Neutral Mg on the Ga site (site 2 of 2) in Mg3Ga2GeO8 (space group Cm, No. 8) (28-atom simulation cell) was studied in GGA-PBEsol, where its total magnetic moment per cell equals 1 μ_B and its max. atomic spin moment ms equals 0.170 μ_B.
Within MS1, a neutral missing O atom in SrB2MnO6 (space group R-3, No. 148) (40-atom simulation cell) is found to have a total magnetic moment per cell of 14 μ_B and a max. atomic spin moment ms of 3.675 μ_B.
Within PBEsol+D3(BJ), a neutral missing Cl atom in ordered LiCl0.5Br0.5 (space group P-4m2, No. 115) (32-atom simulation cell) is found to have a total magnetic moment per cell of 1 μ_B and a max. atomic spin moment ms of 0.211 μ_B.
Within GGA-PBEsol, a Br substitutional on O (site 3 of 4) in Be2La2O5 (space group C2/c, No. 15) (1-in-20 replacement) is found to have a total magnetic moment per cell of 1 μ_B and a max. atomic spin moment ms of 0.144 μ_B.
Within LDA, a neutral missing F atom (site 1 of 2) in AgCu2BiF8 (space group I-4, No. 82) (24-atom simulation cell) is found to have a total magnetic moment per cell of 3 μ_B and a max. atomic spin moment ms of 0.550 μ_B.
A neutral missing La atom in Ba2La2ZnW2O12 (space group R-3, No. 148) (38-atom simulation cell) was studied in GGA-PBEsol, where its total magnetic moment per cell equals 2.998 μ_B and its max. atomic spin moment ms equals 0.562 μ_B.
Within r²SCAN, a Ru substitutional on Ti in LiNbO3-type magnesium titanium trioxide (1-in-8 replacement) is found to have a total magnetic moment per cell of 2 μ_B.
Within DSH, a neutral Cs vacancy in CsLaSTe (space group R3m) (28-atom cell) (remark: doubtful) is found to have a total magnetic moment per cell of 1 μ_B.